First-principles data

SiH2Cl–H bond-breaking step SiH3Cl* → SiH2Cl* + H* on Si-terminated Mo3Si(110) with 3.7 N(CH3)2 nm⁻² preadsorbed, 1.35 nm² surface supercell by rev-vdW-DF2 (remark: this method missed its lab check on clean surfaces' barriers; an adsorbed state may be short-lived; the layer rearranges into a higher form than its reference, and a lower one may exist; the search may have missed a lower arrangement of the layer) -> activation energy (Ea) relative to the adsorbed reactant state 0.30 eV